Relaxed structures from a DFT study of a Si vacancy near the interface of SiO2 on 4H-SiC(11-20)

They can include metastable forms and reference structures, such as a clean host or a free molecule. Learned potentials proposed many of the starting structures, and made any amorphous part.

A periodic cell (C80H4O57Si105), relaxed in r2SCAN:
246
Lattice="10.6618 0 0 0 10.0772 0 0.455 0.5969 26.1351" pbc="T T T"
C 8.095 2.108 0.518
Si 2.796 0.151 0.623
C 2.814 2.075 0.578
C 6.405 9.512 0.608
Si 8.105 0.206 0.712
Si 4.564 5.182 0.72
C 4.542 7.071 0.663
C 10.04 7.216 0.743
Si 6.333 7.617 0.664
Si 1.007 2.625 0.752
Si 6.32 2.717 0.762
C 0.922 4.523 0.778
C 6.33 4.589 0.811
Si 9.912 5.346 0.783
C 1.081 9.509 0.767
Si 1.167 7.662 0.893
Si 9.008 2.72 2.134
Si 5.435 0.141 2.162
Si 0.112 0.163 2.229
Si 3.684 2.66 2.182
C 3.673 4.543 2.238
C 7.256 7.099 2.226
Si 9.033 7.762 2.237
C 3.663 9.608 2.2
C 8.998 9.649 2.231
C 0.107 2.046 2.251
C 5.45 2.029 2.252
C 9.015 4.612 2.266
Si 1.899 5.151 2.289
Si 7.236 5.214 2.306
Si 3.707 7.703 2.255
C 1.97 7.022 2.377
C 2.78 2.047 3.74
C 8.12 2.076 3.719
C 6.341 9.604 3.729
Si 2.786 0.155 3.753
Si 8.112 0.182 3.763
Si 0.997 2.667 3.791
Si 6.336 2.669 3.781
C 1.002 4.549 3.818
C 6.334 4.56 3.811
Si 4.563 5.187 3.783
Si 9.895 5.2 3.806
C 4.596 7.087 3.783
C 9.899 7.103 3.79
Si 1.02 7.707 3.83
Si 6.364 7.72 3.772
C 1.011 9.597 3.77
Si 0.115 0.152 5.316
Si 5.446 0.151 5.292
C 0.113 2.043 5.326
C 5.447 2.044 5.314
Si 3.668 2.667 5.297
Si 9 2.677 5.294
C 3.671 4.558 5.318
C 9.002 4.565 5.33
Si 1.896 5.186 5.342
Si 7.226 5.193 5.335
C 7.234 7.09 5.321
Si 3.681 7.708 5.319
Si 9.005 7.718 5.325
C 3.67 9.598 5.301
C 8.995 9.609 5.307
C 1.902 7.083 5.357
C 2.777 2.044 6.842
C 8.108 2.047 6.84
C 6.33 9.596 6.844
Si 2.778 10.226 6.847
Si 0.999 2.667 6.869
Si 6.33 2.667 6.855
C 1.005 4.556 6.875
C 6.334 4.557 6.863
Si 4.559 5.187 6.857
Si 9.892 5.19 6.864
C 4.562 7.083 6.857
C 9.891 7.087 6.866
Si 1.006 7.708 6.881
Si 6.337 7.709 6.859
C 0.999 9.597 6.861
Si 8.107 10.23 6.85
C 5.44 2.04 8.392
C 10.769 2.043 8.413
Si 3.661 2.664 8.39
Si 8.993 2.666 8.392
C 3.67 4.553 8.392
C 9.002 4.554 8.39
Si 1.894 5.185 8.412
Si 7.229 5.187 8.391
C 1.891 7.082 8.417
C 7.222 7.082 8.403
Si 3.668 7.705 8.395
Si 8.998 7.707 8.405
C 3.658 9.593 8.393
C 8.988 9.595 8.394
Si 5.437 10.221 8.393
Si 10.765 10.227 8.404
C 2.763 2.037 9.927
C 8.102 2.033 9.934
Si 6.325 2.66 9.934
C 1.006 4.551 9.948
C 6.342 4.553 9.92
Si 4.566 5.182 9.926
Si 9.894 5.179 9.924
C 4.555 7.078 9.93
C 9.884 7.075 9.945
Si 6.334 7.699 9.949
C 0.98 9.597 9.95
C 6.317 9.585 9.943
Si 2.759 10.222 9.934
Si 8.097 10.215 9.937
Si 0.99 2.665 9.965
Si 0.994 7.705 9.952
C 3.668 4.541 11.446
C 9.02 4.538 11.445
C 5.413 2.014 11.455
C 10.763 2.053 11.535
Si 3.646 2.659 11.464
Si 8.986 2.651 11.479
Si 1.9 5.185 11.486
Si 7.262 5.189 11.467
C 1.877 7.079 11.488
C 7.235 7.082 11.501
Si 3.65 7.699 11.457
Si 9.011 7.696 11.498
C 3.629 9.588 11.482
C 8.974 9.581 11.477
Si 5.405 10.204 11.484
Si 10.749 10.23 11.499
C 6.259 4.458 12.803
C 4.578 7.033 12.944
C 2.749 2.047 12.999
C 8.056 1.975 13.001
Si 6.317 2.641 12.99
Si 4.559 5.167 12.983
Si 9.928 5.173 12.964
Si 1.009 7.715 13.048
Si 6.304 7.674 13.035
C 0.955 9.59 13.04
Si 2.731 10.24 13.027
Si 8.033 10.155 13.011
Si 1.001 2.69 13.108
C 1.089 4.595 13.069
C 9.881 7.05 13.054
C 6.249 9.595 13.057
C 9.208 4.442 14.444
Si 3.804 7.721 14.448
Si 3.6 2.693 14.525
Si 8.916 2.661 14.463
C 8.873 9.402 14.498
C 3.691 9.578 14.52
Si 10.597 10.116 14.537
C 10.687 1.94 14.604
C 5.406 2.172 14.58
C 3.743 4.59 14.588
Si 1.982 5.346 14.625
C 2.027 7.228 14.566
Si 8.882 7.506 14.612
C 7.011 7.042 14.731
Si 5.423 10.31 14.655
O 6.551 5.654 15.157
H 8.4 9.828 15.391
O 5.862 3.108 15.632
Si 5.286 4.686 15.72
H 2.937 2.218 15.756
O 2.941 9.573 15.794
O 0.972 5.02 15.863
Si 9.999 5.195 15.93
O 9.623 6.79 15.918
O 4.621 7.379 15.868
O 0.442 9.398 15.914
O 8.45 2.207 15.988
O 0.333 2.308 16.001
Si 1.732 8.428 15.985
O 6.127 9.575 15.953
Si 6.158 7.942 16.125
Si 9.682 2.68 16.956
O 9.597 4.297 17.23
O 4.891 4.886 17.286
O 1.698 7.636 17.377
O 6.873 7.551 17.527
O 9.687 1.957 18.367
Si 4.732 4.402 18.82
O 4.006 2.97 18.996
Si 1.787 7.862 18.966
Si 7.218 8.196 18.987
O 8.664 8.942 18.992
O 3.351 8.179 19.234
O 5.946 9.152 19.255
O 6.217 4.306 19.425
O 0.679 8.971 19.381
O 3.882 0.499 19.553
O 3.857 5.429 19.707
O 1.484 6.52 19.82
Si 9.391 2.116 19.946
Si 4.465 9.138 19.893
Si 9.888 9.25 20.037
Si 3.414 1.916 20.065
O 1.807 2.037 20.145
O 7.851 2.462 20.235
O 7.29 7.134 20.186
O 9.773 0.689 20.561
O 10.279 3.251 20.67
Si 6.989 3.729 20.717
Si 2.603 5.73 20.691
Si 1.109 3.013 21.232
O 1.918 4.405 21.289
O 7.87 4.922 21.332
O 9.748 8.403 21.397
O 4.602 8.736 21.453
O 3.853 2.036 21.616
Si 7.261 6.383 21.615
O 5.993 3.342 21.903
O 3.13 6.604 21.95
O 5.733 6.419 22.156
Si 4.469 7.409 22.375
Si 5.055 2.284 22.646
O 1.094 2.357 22.727
O 8.171 7.007 22.792
Si 9.018 8.376 22.832
O 5.876 0.939 22.966
O 7.986 9.582 23.123
Si 7.167 0.66 23.908
O 8.061 2.016 23.931
O 4.417 7.883 23.915
O 4.495 2.885 24.025
O 10.035 3.74 24.012
O 10.168 8.31 23.968
Si 0.87 3.142 24.127
O 2.216 4.055 24.342
O 7.591 4.553 24.432
Si 8.642 3.292 24.737
Si 3.626 3.67 25.117
Si 3.958 8.342 25.383
Si 10.306 8.983 25.419
O 6.461 10.453 25.37
O 4.319 5.09 25.529
Si 7.766 5.785 25.502
O 7.447 7.41 25.473
O 0.97 9.955 25.541
O 3.863 9.98 25.486
O 9.146 10.109 25.532
O 0.768 2.45 25.6
H 6.003 2.874 25.733
O 9.378 5.636 25.674
O 2.468 7.735 25.708
H 1.903 5.522 26.045

A periodic cell (C80H4O57Si105, charge +1, net moment 1 μB), relaxed in r2SCAN:
246
Lattice="10.6618 0 0 0 10.0772 0 0.455 0.5969 26.1351" pbc="T T T"
C 8.092 2.109 0.521
Si 2.792 0.155 0.623
C 2.811 2.078 0.581
C 6.401 9.514 0.609
Si 8.101 0.209 0.713
Si 4.562 5.185 0.72
C 4.538 7.073 0.663
C 10.037 7.219 0.747
Si 6.33 7.619 0.664
Si 1.004 2.627 0.752
Si 6.317 2.719 0.763
C 0.919 4.525 0.783
C 6.327 4.59 0.817
Si 9.91 5.348 0.785
C 1.077 9.511 0.77
Si 1.164 7.665 0.892
Si 9.005 2.723 2.134
Si 5.43 0.143 2.161
Si 0.107 0.165 2.229
Si 3.681 2.663 2.182
C 3.67 4.546 2.243
C 7.251 7.102 2.231
Si 9.028 7.765 2.238
C 3.658 9.611 2.203
C 8.994 9.652 2.235
C 0.103 2.049 2.254
C 5.447 2.031 2.257
C 9.01 4.614 2.272
Si 1.895 5.154 2.29
Si 7.233 5.217 2.31
Si 3.702 7.706 2.253
C 1.966 7.025 2.381
C 2.775 2.05 3.745
C 8.115 2.079 3.726
C 6.336 9.607 3.734
Si 2.78 0.158 3.752
Si 8.107 0.185 3.763
Si 0.993 2.67 3.791
Si 6.332 2.671 3.782
C 0.997 4.551 3.824
C 6.329 4.562 3.821
Si 4.557 5.19 3.784
Si 9.89 5.203 3.809
C 4.59 7.09 3.787
C 9.893 7.105 3.796
Si 1.015 7.709 3.829
Si 6.358 7.723 3.772
C 1.006 9.6 3.775
Si 0.11 0.155 5.315
Si 5.44 0.153 5.29
C 0.107 2.046 5.331
C 5.441 2.047 5.321
Si 3.662 2.67 5.296
Si 8.995 2.68 5.295
C 3.664 4.56 5.325
C 8.996 4.567 5.34
Si 1.889 5.19 5.343
Si 7.222 5.197 5.34
C 7.227 7.092 5.328
Si 3.674 7.712 5.316
Si 9 7.722 5.326
C 3.664 9.6 5.305
C 8.989 9.612 5.314
C 1.896 7.086 5.363
C 2.771 2.046 6.848
C 8.102 2.05 6.849
Si 2.771 10.228 6.846
Si 8.101 0.156 6.851
Si 0.992 2.67 6.869
Si 6.325 2.668 6.856
C 0.997 4.558 6.883
C 6.326 4.558 6.881
Si 4.55 5.191 6.857
Si 9.885 5.194 6.867
C 4.555 7.086 6.862
C 9.884 7.09 6.874
Si 1 7.712 6.881
Si 6.329 7.713 6.858
C 0.992 9.6 6.867
C 6.324 9.6 6.85
C 5.432 2.043 8.4
C 10.761 2.046 8.421
Si 3.652 2.666 8.389
Si 8.987 2.667 8.394
C 3.66 4.556 8.398
C 8.993 4.557 8.405
Si 1.883 5.189 8.412
Si 7.227 5.196 8.398
C 1.884 7.085 8.423
C 7.215 7.086 8.412
Si 3.66 7.708 8.391
Si 8.993 7.712 8.406
C 3.652 9.596 8.399
C 8.982 9.598 8.402
Si 5.429 10.224 8.391
Si 10.76 10.229 8.404
C 2.753 2.037 9.932
C 8.095 2.038 9.947
Si 6.321 2.656 9.933
C 6.322 4.549 9.948
Si 4.546 5.189 9.924
Si 9.886 5.185 9.93
C 4.548 7.081 9.934
Si 6.324 7.706 9.944
Si 2.751 10.222 9.934
Si 8.093 10.218 9.94
Si 0.979 2.666 9.967
C 0.994 4.553 9.958
C 9.878 7.079 9.954
Si 0.988 7.709 9.952
C 0.974 9.599 9.957
C 6.311 9.592 9.95
C 3.645 4.537 11.439
C 5.402 2.03 11.458
C 10.755 2.054 11.545
Si 3.626 2.655 11.465
Si 8.979 2.651 11.489
C 9.012 4.542 11.472
Si 1.88 5.188 11.489
Si 7.271 5.214 11.461
C 1.871 7.079 11.494
C 7.232 7.092 11.506
Si 3.642 7.704 11.453
Si 9.013 7.706 11.501
C 3.624 9.592 11.489
C 8.969 9.588 11.489
Si 5.398 10.203 11.486
Si 10.747 10.23 11.504
C 6.19 4.447 12.769
C 4.572 7.034 12.94
C 2.741 2.038 13.005
C 8.051 1.985 13.024
Si 6.305 2.601 13.008
Si 4.496 5.178 12.974
Si 9.943 5.182 12.975
Si 6.297 7.691 13.024
C 0.952 9.587 13.047
Si 2.726 10.23 13.036
Si 8.034 10.152 13.024
Si 0.994 2.681 13.115
C 1.086 4.59 13.086
C 9.883 7.051 13.057
Si 1.013 7.715 13.053
C 6.246 9.601 13.058
Si 8.928 2.64 14.495
Si 3.584 2.672 14.53
C 9.279 4.431 14.488
Si 3.803 7.708 14.452
C 8.872 9.396 14.512
C 3.69 9.562 14.534
Si 10.602 10.109 14.546
C 10.686 1.934 14.616
C 5.391 2.148 14.587
C 3.736 4.573 14.586
Si 1.983 5.343 14.641
C 2.028 7.221 14.572
Si 8.898 7.498 14.612
C 7.024 7.01 14.685
Si 5.421 10.283 14.662
O 6.557 5.559 14.917
H 8.407 9.817 15.411
O 5.876 3.096 15.612
Si 5.273 4.656 15.701
H 2.925 2.211 15.768
O 4.649 7.314 15.847
O 2.963 9.544 15.817
O 1.017 5.019 15.909
O 9.63 6.777 15.92
O 0.453 9.394 15.918
O 6.143 9.524 15.935
O 8.451 2.215 16.017
O 0.334 2.312 16.012
Si 10.052 5.194 15.982
Si 1.736 8.415 16.003
Si 6.177 7.895 16.12
Si 9.692 2.676 16.987
O 9.616 4.297 17.264
O 4.968 4.899 17.268
O 1.691 7.614 17.383
O 6.912 7.503 17.505
O 9.697 1.942 18.385
Si 4.755 4.41 18.816
O 4.003 2.99 18.963
Si 1.777 7.86 18.977
Si 7.227 8.167 18.979
O 8.66 8.934 18.984
O 3.332 8.208 19.229
O 5.936 9.105 19.198
O 6.23 4.297 19.432
O 0.663 8.964 19.372
O 3.941 0.521 19.534
O 3.872 5.456 19.668
O 1.488 6.513 19.82
Si 4.474 9.14 19.879
Si 3.436 1.926 20.046
Si 9.403 2.108 19.968
Si 9.877 9.239 20.042
O 1.827 2.02 20.135
O 7.863 2.461 20.245
O 7.295 7.119 20.184
O 9.771 0.676 20.574
O 10.304 3.243 20.672
Si 7.004 3.728 20.732
Si 2.623 5.728 20.677
Si 1.137 3.002 21.228
O 1.96 4.389 21.262
O 7.887 4.922 21.335
O 9.739 8.388 21.396
O 4.625 8.734 21.436
O 3.874 2.059 21.594
Si 7.269 6.378 21.623
O 6.011 3.35 21.921
O 3.145 6.606 21.932
O 5.739 6.416 22.156
Si 4.479 7.413 22.369
Si 5.06 2.29 22.648
O 1.114 2.361 22.726
O 8.17 7.005 22.803
Si 9.017 8.374 22.837
O 5.872 0.94 22.967
O 7.984 9.581 23.123
Si 7.163 0.658 23.909
O 8.056 2.014 23.935
O 4.413 7.892 23.907
O 4.486 2.885 24.023
O 10.033 3.734 24.007
O 10.171 8.314 23.969
Si 0.871 3.143 24.126
O 2.211 4.063 24.347
O 7.589 4.552 24.436
Si 8.641 3.291 24.736
Si 3.623 3.673 25.116
Si 3.955 8.345 25.379
Si 10.303 8.986 25.421
O 6.457 10.452 25.372
O 4.318 5.091 25.532
Si 7.765 5.786 25.505
O 7.447 7.41 25.478
O 0.967 9.957 25.545
O 3.86 9.983 25.488
O 9.143 10.11 25.535
O 0.767 2.453 25.601
H 5.998 2.873 25.738
O 9.377 5.632 25.678
O 2.466 7.737 25.709
H 1.9 5.525 26.05

A periodic cell (C80H4O57Si105, charge -1, net moment 1 μB), relaxed in r2SCAN:
246
Lattice="10.6618 0 0 0 10.0772 0 0.455 0.5969 26.1351" pbc="T T T"
C 8.093 2.104 0.52
Si 2.795 0.146 0.627
C 2.813 2.07 0.579
C 6.404 9.509 0.611
Si 8.104 0.202 0.717
Si 4.563 5.178 0.724
C 4.541 7.067 0.666
C 10.039 7.213 0.745
Si 6.332 7.613 0.668
Si 1.005 2.62 0.754
Si 6.318 2.713 0.766
C 0.92 4.519 0.779
C 6.328 4.585 0.812
Si 9.91 5.341 0.788
C 1.079 9.504 0.769
Si 1.166 7.658 0.897
Si 9.006 2.716 2.14
Si 5.434 0.136 2.167
Si 0.111 0.158 2.233
Si 3.682 2.655 2.186
C 3.671 4.539 2.239
C 7.255 7.095 2.227
Si 9.032 7.758 2.243
C 3.661 9.604 2.201
C 8.997 9.645 2.233
C 0.105 2.042 2.251
C 5.448 2.025 2.253
C 9.013 4.608 2.268
Si 1.897 5.146 2.293
Si 7.234 5.21 2.311
Si 3.706 7.699 2.26
C 1.969 7.018 2.378
C 2.778 2.043 3.74
C 8.118 2.072 3.72
C 6.34 9.6 3.73
Si 2.784 0.15 3.758
Si 8.111 0.178 3.769
Si 0.995 2.663 3.796
Si 6.334 2.665 3.786
C 1 4.545 3.819
C 6.333 4.556 3.81
Si 4.561 5.182 3.789
Si 9.893 5.196 3.813
C 4.594 7.083 3.784
C 9.897 7.099 3.791
Si 1.019 7.702 3.835
Si 6.363 7.716 3.777
C 1.01 9.593 3.771
Si 0.114 0.148 5.322
Si 5.445 0.147 5.298
C 0.111 2.039 5.325
C 5.445 2.04 5.314
Si 3.665 2.663 5.302
Si 8.998 2.674 5.301
C 3.668 4.554 5.318
C 9.001 4.561 5.332
Si 1.894 5.182 5.349
Si 7.223 5.188 5.341
C 7.233 7.085 5.321
Si 3.68 7.704 5.325
Si 9.004 7.714 5.332
C 3.668 9.593 5.301
C 8.993 9.605 5.308
C 1.901 7.079 5.358
C 2.775 2.04 6.841
C 8.106 2.043 6.84
C 6.328 9.592 6.844
Si 0.996 2.663 6.875
Si 6.328 2.664 6.862
C 1.003 4.552 6.875
C 6.333 4.553 6.859
Si 4.558 5.182 6.863
Si 9.889 5.186 6.874
C 4.561 7.079 6.857
C 9.89 7.083 6.867
Si 1.005 7.704 6.888
Si 6.337 7.704 6.867
C 0.997 9.593 6.861
Si 2.776 10.222 6.854
Si 8.106 10.226 6.858
C 5.438 2.036 8.392
C 10.766 2.039 8.412
Si 3.659 2.661 8.396
Si 8.991 2.663 8.401
C 3.668 4.55 8.389
C 9 4.552 8.392
Si 1.891 5.18 8.42
Si 7.225 5.181 8.399
C 1.89 7.078 8.416
C 7.222 7.077 8.402
Si 3.667 7.7 8.402
Si 8.996 7.702 8.415
C 3.657 9.589 8.392
C 8.987 9.591 8.395
Si 5.436 10.219 8.402
Si 10.764 10.224 8.411
C 2.76 2.033 9.924
C 8.1 2.031 9.934
Si 6.323 2.66 9.943
C 1 4.549 9.946
C 6.345 4.552 9.916
Si 4.568 5.176 9.931
Si 9.888 5.174 9.942
C 4.556 7.074 9.928
C 9.883 7.072 9.946
C 0.979 9.594 9.949
C 6.317 9.58 9.943
Si 2.757 10.219 9.94
Si 8.095 10.214 9.947
Si 0.987 2.664 9.972
Si 0.992 7.701 9.959
Si 6.335 7.695 9.958
C 3.659 4.541 11.435
C 5.412 2.008 11.457
C 10.762 2.051 11.531
Si 3.648 2.659 11.465
Si 8.982 2.654 11.492
C 9.018 4.537 11.457
Si 1.899 5.177 11.491
Si 7.252 5.178 11.484
C 1.878 7.074 11.484
C 7.236 7.078 11.501
Si 3.649 7.696 11.461
Si 9.011 7.691 11.511
C 3.629 9.584 11.479
C 8.973 9.58 11.48
Si 5.405 10.205 11.49
Si 10.747 10.229 11.506
C 6.246 4.467 12.813
C 4.577 7.031 12.941
C 2.748 2.046 12.993
C 8.058 1.986 13.008
Si 6.318 2.658 12.989
Si 4.558 5.157 12.97
Si 9.921 5.155 13.011
Si 1.004 7.711 13.044
Si 6.308 7.665 13.041
C 0.956 9.585 13.037
Si 2.727 10.242 13.025
Si 8.036 10.165 13.023
Si 0.997 2.693 13.115
C 1.093 4.598 13.062
C 9.886 7.046 13.051
C 6.252 9.592 13.059
Si 3.802 7.723 14.441
Si 3.601 2.696 14.519
Si 8.937 2.715 14.464
C 9.165 4.483 14.471
C 8.877 9.394 14.498
C 3.692 9.58 14.514
Si 10.598 10.121 14.538
C 10.681 1.925 14.593
C 5.404 2.171 14.576
C 3.744 4.592 14.581
Si 1.981 5.341 14.623
C 2.029 7.23 14.558
Si 8.89 7.487 14.619
C 7.013 7.042 14.744
Si 5.422 10.315 14.651
O 6.539 5.688 15.238
H 8.409 9.826 15.391
O 5.853 3.104 15.637
H 2.934 2.22 15.748
Si 5.29 4.686 15.707
O 2.937 9.577 15.786
O 0.994 5.04 15.877
Si 10.002 5.186 15.903
O 9.658 6.806 15.925
O 4.609 7.396 15.872
O 0.442 9.397 15.918
O 8.46 2.22 15.988
O 0.342 2.315 15.994
Si 1.729 8.427 15.971
O 6.118 9.584 15.959
Si 6.151 7.948 16.116
Si 9.694 2.703 16.939
O 9.628 4.313 17.245
O 4.868 4.874 17.28
O 1.713 7.648 17.377
O 6.85 7.569 17.537
O 9.7 1.967 18.357
Si 4.724 4.394 18.806
O 4.034 2.944 19.002
Si 1.789 7.863 18.96
Si 7.21 8.21 18.984
O 8.661 8.949 18.997
O 3.358 8.154 19.254
O 5.945 9.175 19.278
O 6.206 4.329 19.429
O 0.685 8.975 19.388
O 3.838 0.48 19.572
O 3.832 5.398 19.708
O 1.474 6.526 19.824
Si 9.39 2.124 19.923
Si 4.46 9.133 19.901
Si 9.89 9.26 20.031
Si 3.41 1.914 20.067
O 1.806 2.063 20.145
O 7.848 2.471 20.218
O 7.281 7.15 20.191
O 9.77 0.699 20.554
O 10.266 3.255 20.677
Si 6.988 3.736 20.704
Si 2.59 5.73 20.689
Si 1.095 3.025 21.234
O 1.891 4.423 21.314
O 7.867 4.927 21.329
O 9.751 8.418 21.398
O 4.603 8.737 21.466
O 3.851 2.033 21.62
Si 7.259 6.388 21.609
O 5.999 3.338 21.898
O 3.13 6.601 21.949
O 5.733 6.417 22.163
Si 4.467 7.404 22.377
Si 5.057 2.286 22.643
O 1.088 2.357 22.727
O 8.172 7.01 22.787
Si 9.019 8.379 22.828
O 5.875 0.941 22.971
O 7.984 9.582 23.127
Si 7.166 0.66 23.911
O 8.062 2.014 23.934
O 4.413 7.875 23.92
O 4.499 2.89 24.023
O 10.034 3.741 24.019
O 10.165 8.31 23.97
Si 0.87 3.139 24.128
O 2.216 4.05 24.343
O 7.592 4.551 24.434
Si 8.642 3.29 24.742
Si 3.627 3.666 25.119
Si 3.957 8.336 25.387
Si 10.303 8.979 25.422
O 6.461 10.453 25.373
O 4.317 5.087 25.532
Si 7.764 5.783 25.505
O 7.444 7.407 25.474
O 0.968 9.951 25.542
O 3.861 9.975 25.488
O 9.145 10.107 25.535
O 0.768 2.446 25.6
H 6.004 2.873 25.734
O 9.376 5.635 25.677
O 2.465 7.732 25.71
H 1.901 5.518 26.047

A periodic cell (C80H4O57Si105, charge -2, net moment 2 μB), relaxed in r2SCAN:
246
Lattice="10.6618 0 0 0 10.0772 0 0.455 0.5969 26.1351" pbc="T T T"
C 8.107 2.115 0.517
Si 2.809 0.154 0.619
C 2.83 2.077 0.577
C 6.421 9.521 0.611
Si 8.122 0.212 0.713
Si 4.574 5.189 0.717
C 4.553 7.078 0.656
C 10.053 7.223 0.737
Si 6.345 7.625 0.659
Si 1.024 2.633 0.761
Si 6.334 2.726 0.764
C 0.936 4.53 0.768
C 6.341 4.598 0.804
Si 9.923 5.353 0.779
C 1.089 9.515 0.753
Si 1.176 7.67 0.889
Si 9.024 2.73 2.136
Si 0.13 0.172 2.224
Si 5.452 0.151 2.162
C 5.465 2.039 2.249
Si 3.7 2.668 2.184
C 3.688 4.553 2.232
C 7.273 7.109 2.213
Si 9.049 7.772 2.233
C 3.678 9.617 2.19
C 9.017 9.659 2.224
C 0.124 2.057 2.253
C 9.03 4.622 2.258
Si 1.914 5.162 2.285
Si 7.252 5.225 2.302
Si 3.723 7.713 2.251
C 1.986 7.033 2.367
Si 2.804 0.168 3.75
C 2.797 2.06 3.733
C 8.137 2.089 3.712
C 6.36 9.617 3.717
Si 8.131 0.196 3.76
Si 1.015 2.681 3.794
Si 6.354 2.683 3.782
C 1.02 4.562 3.809
C 6.353 4.573 3.8
Si 4.581 5.199 3.782
Si 9.913 5.213 3.804
C 4.615 7.1 3.769
C 9.918 7.116 3.776
Si 1.039 7.72 3.825
Si 6.383 7.733 3.765
C 1.031 9.61 3.758
Si 0.137 0.169 5.313
Si 5.468 0.168 5.289
C 0.132 2.06 5.318
C 5.467 2.061 5.305
Si 3.688 2.684 5.297
Si 9.02 2.694 5.295
C 3.691 4.574 5.308
C 9.023 4.581 5.319
Si 1.917 5.203 5.34
Si 7.245 5.209 5.334
C 1.925 7.1 5.341
C 7.257 7.106 5.3
Si 3.703 7.724 5.313
Si 9.027 7.734 5.319
C 3.691 9.614 5.286
C 9.017 9.626 5.293
Si 2.802 0.169 6.845
Si 8.13 0.174 6.846
C 2.799 2.063 6.829
C 8.129 2.067 6.829
C 6.358 4.577 6.849
C 4.588 7.102 6.836
C 9.917 7.107 6.844
Si 6.363 7.728 6.848
C 1.024 9.617 6.844
C 6.354 9.617 6.824
Si 1.021 2.687 6.869
Si 6.351 2.688 6.859
C 1.027 4.576 6.862
Si 4.583 5.205 6.859
Si 9.914 5.21 6.864
Si 1.032 7.728 6.874
C 5.464 2.064 8.383
C 10.793 2.067 8.4
Si 3.687 2.688 8.389
Si 9.016 2.692 8.394
C 3.695 4.576 8.382
C 9.025 4.579 8.377
Si 1.92 5.207 8.411
Si 7.249 5.207 8.399
C 1.921 7.104 8.392
C 7.252 7.104 8.369
Si 3.698 7.726 8.386
Si 9.025 7.729 8.394
C 3.687 9.615 8.372
C 9.016 9.619 8.373
Si 5.465 10.247 8.389
Si 10.792 10.251 8.4
C 2.791 2.063 9.908
C 8.127 2.064 9.919
Si 6.348 2.696 9.949
C 1.03 4.58 9.933
C 6.374 4.581 9.913
Si 4.599 5.202 9.938
Si 9.915 5.207 9.928
C 4.591 7.1 9.896
C 9.919 7.104 9.912
Si 1.028 7.731 9.94
Si 6.369 7.724 9.926
C 1.013 9.624 9.928
C 6.347 9.613 9.914
Si 2.793 10.247 9.93
Si 8.123 10.247 9.93
Si 1.019 2.694 9.964
C 3.699 4.573 11.45
C 9.04 4.575 11.438
C 7.271 7.103 11.437
Si 3.7 7.718 11.44
C 9.009 9.617 11.449
C 5.447 2.052 11.46
C 10.788 2.084 11.515
Si 3.687 2.693 11.456
Si 9.009 2.693 11.479
Si 1.944 5.212 11.481
Si 7.254 5.199 11.516
C 1.924 7.107 11.452
Si 9.036 7.729 11.469
C 3.672 9.608 11.453
Si 5.442 10.253 11.475
Si 10.781 10.262 11.489
C 6.333 4.519 12.916
C 4.632 7.051 12.902
C 8.092 2.03 12.988
C 2.771 2.057 12.952
Si 6.341 2.706 13.038
C 1.108 4.629 13.039
Si 4.641 5.168 13.02
Si 9.955 5.221 12.96
C 9.944 7.103 12.991
Si 1.052 7.748 13.01
Si 6.37 7.729 12.969
C 1 9.627 13.013
C 6.294 9.636 12.997
Si 8.069 10.213 12.997
Si 2.777 10.255 13.006
Si 1.04 2.732 13.088
Si 8.965 2.73 14.441
C 9.225 4.521 14.447
Si 3.827 7.719 14.392
Si 3.628 2.64 14.491
C 2.044 7.234 14.516
C 7.229 7.269 14.496
Si 8.986 7.643 14.535
C 8.977 9.523 14.46
C 3.722 9.566 14.484
Si 10.676 10.199 14.525
C 10.733 2.008 14.59
C 5.424 2.091 14.614
C 3.74 4.545 14.589
Si 2.007 5.346 14.604
Si 5.501 10.175 14.699
H 8.453 9.87 15.359
H 2.92 2.153 15.691
O 5.742 2.976 15.759
O 4.56 7.285 15.781
O 2.99 9.551 15.776
O 0.994 5.075 15.851
Si 10.022 5.287 15.897
O 9.699 6.896 15.856
Si 1.768 8.426 15.945
O 6.169 9.275 15.862
O 0.511 9.446 15.893
O 8.476 2.299 15.971
O 0.364 2.398 15.998
Si 5.059 4.495 15.972
Si 6.218 7.314 16.033
O 6.224 5.569 16.147
Si 9.705 2.791 16.924
O 9.63 4.402 17.226
O 4.23 4.473 17.401
O 1.679 7.637 17.353
O 6.914 7.48 17.536
O 9.708 2.052 18.342
Si 4.52 4.192 18.934
Si 1.744 7.788 18.943
Si 7.14 8.186 18.936
O 8.601 8.919 19.006
O 5.842 9.148 19.204
O 4.154 2.665 19.292
O 6.076 4.366 19.348
O 3.339 7.952 19.253
O 0.65 8.919 19.382
O 3.537 10.343 19.715
O 1.382 6.471 19.834
Si 9.308 2.116 19.892
O 3.644 5.132 19.908
Si 4.388 9.005 19.877
Si 9.845 9.226 20.006
O 7.753 2.471 20.114
O 1.743 2.125 20.229
O 7.172 7.195 20.228
Si 3.304 1.73 20.256
O 9.704 0.68 20.491
Si 6.862 3.721 20.602
O 10.135 3.212 20.746
Si 2.427 5.681 20.794
Si 0.96 3.02 21.316
O 7.739 4.888 21.284
O 9.736 8.41 21.398
O 4.61 8.631 21.441
O 1.631 4.471 21.504
Si 7.178 6.365 21.597
O 5.836 3.254 21.749
O 3.721 1.794 21.819
O 3.036 6.589 22.001
O 5.669 6.33 22.206
Si 4.418 7.342 22.387
Si 5.019 2.223 22.655
O 1.004 2.287 22.78
O 8.132 6.977 22.762
Si 8.995 8.34 22.818
O 5.913 0.931 22.981
O 7.991 9.562 23.142
Si 7.199 0.658 23.917
O 8.095 2.016 23.928
O 4.402 7.867 23.917
O 4.562 2.91 24.036
O 10.142 8.275 23.97
O 10.052 3.773 24.054
Si 0.867 3.122 24.155
O 2.237 4.005 24.336
O 7.601 4.554 24.43
Si 8.653 3.297 24.745
Si 3.651 3.66 25.119
Si 3.964 8.342 25.38
Si 10.309 8.976 25.407
O 6.48 10.474 25.377
O 4.319 5.094 25.53
Si 7.771 5.794 25.495
O 7.448 7.418 25.46
O 0.976 9.951 25.523
O 3.874 9.982 25.477
O 9.157 10.112 25.527
O 0.768 2.443 25.629
H 6.024 2.883 25.733
O 9.381 5.658 25.673
O 2.473 7.739 25.705
H 1.917 5.524 26.034
